First-principles data

Within r²SCAN+U, Mn2FeF6 (P4_2/mnm, #136) is found to have a Néel temperature of 61 K, a TMF of 81 K, a Curie-Weiss temperature θCW of -75 K, a total magnon bandwidth W_mag of 11 meV, a maximum spin-wave velocity of 3.0 km/s and a smallest spin wave velocity of 2.1 km/s.
NaAg4F7 (P1, #1) was studied in r2SCAN, where its Néel temperature equals 17 K, its TMF equals 157 K, its Curie-Weiss temperature θCW equals -161 K, its total magnon bandwidth W_mag equals 49 meV, its maximum spin-wave velocity equals 20 km/s and its smallest spin wave velocity equals 4.4 km/s.
Ba2PaOsO8 (P-1) was studied in r2SCAN, where its Néel temperature equals 24 K, its TMF equals 90 K, its Curie-Weiss temperature θCW equals -90 K, its total magnon bandwidth W_mag equals 47 meV, its maximum spin-wave velocity equals 46 km/s and its smallest spin wave velocity equals 3.9 km/s.
Within r²SCAN+U, Li2MnCl4 (Imma) is found to have a Néel temperature of 2.2 K, a TMF of 3.6 K, a Curie-Weiss temperature θCW of -2.6 K, a total magnon bandwidth W_mag of 0.77 meV, a maximum spin-wave velocity of 0.25 km/s and a smallest spin wave velocity of 0.08 km/s.